isolated neutral Rb–Hf atom pair, lowest electronic state found, head-on collision, by centre-of-mass energy by scalar-relativistic Hartree-Fock (remark: not checked against measurements; lacks spin-orbit coupling, which matters here) -> minimum approach distance at an energy of 1 eV 2.773 Å, minimum approach distance at an energy of 3 eV 2.320 Å, minimum approach distance at an energy of 10 eV 1.892 Å, minimum approach distance at an energy of 30 eV 1.549 Å, minimum approach distance at an energy of 100 eV 1.208 Å
isolated neutral Co–Sb atom pair, lowest electronic state found, head-on collision, by centre-of-mass energy by scalar-relativistic PBE0 (remark: not checked against measurements) -> minimum approach distance at an energy of 1 eV 1.892 Å, minimum approach distance at an energy of 3 eV 1.786 Å, minimum approach distance at an energy of 10 eV 1.596 Å, minimum approach distance at an energy of 30 eV 1.368 Å, minimum approach distance at an energy of 100 eV 1.100 Å, minimum approach distance at an energy of 300 eV 0.860 Å
an isolated pair of neutral Sr and Tc atoms, lowest electronic state found, head-on collision, by centre-of-mass energy by scalar-relativistic PBE0 (remark: not checked against measurements) -> minimum approach distance at an energy of 1 eV 1.974 Å, minimum approach distance at an energy of 3 eV 1.829 Å, minimum approach distance at an energy of 10 eV 1.616 Å, minimum approach distance at an energy of 30 eV 1.400 Å, minimum approach distance at an energy of 100 eV 1.140 Å, minimum approach distance at an energy of 300 eV 0.906 Å
isolated neutral H–Zr atom pair, lowest electronic state found, head-on collision, by centre-of-mass energy by scalar-relativistic Hartree-Fock (remark: not checked against measurements) -> minimum approach distance at an energy of 1 eV 1.327 Å, minimum approach distance at an energy of 3 eV 1.215 Å, minimum approach distance at an energy of 10 eV 0.995 Å, minimum approach distance at an energy of 30 eV 0.760 Å, minimum approach distance at an energy of 100 eV 0.523 Å, minimum approach distance at an energy of 300 eV 0.331 Å
isolated neutral Hg–Pb atom pair, lowest electronic state found, head-on collision, by centre-of-mass energy by scalar-relativistic Hartree-Fock (remark: not checked against measurements; lacks spin-orbit coupling, which matters here) -> minimum approach distance at an energy of 1 eV 2.445 Å, minimum approach distance at an energy of 3 eV 2.195 Å, minimum approach distance at an energy of 10 eV 1.903 Å, minimum approach distance at an energy of 30 eV 1.634 Å, minimum approach distance at an energy of 100 eV 1.343 Å
an isolated pair of neutral Cr and La atoms, lowest electronic state found, head-on collision, by centre-of-mass energy by scalar-relativistic ωB97M-V (remark: not checked against measurements) -> minimum approach distance at an energy of 1 eV 1.826 Å, minimum approach distance at an energy of 3 eV 1.715 Å, minimum approach distance at an energy of 10 eV 1.540 Å, minimum approach distance at an energy of 30 eV 1.330 Å, minimum approach distance at an energy of 100 eV 1.077 Å, minimum approach distance at an energy of 300 eV 0.853 Å
an isolated pair of neutral In and Sn atoms, lowest electronic state found, head-on collision, by centre-of-mass energy by scalar-relativistic PBE0 (remark: not checked against measurements) -> minimum approach distance at an energy of 1000 eV 0.724 Å, minimum approach distance at an energy of 3000 eV 0.524 Å
isolated neutral Kr–In atom pair, lowest electronic state found, head-on collision, by centre-of-mass energy by scalar-relativistic Hartree-Fock (remark: not checked against measurements) -> minimum approach distance at an energy of 1000 eV 0.677 Å, minimum approach distance at an energy of 3000 eV 0.4763 Å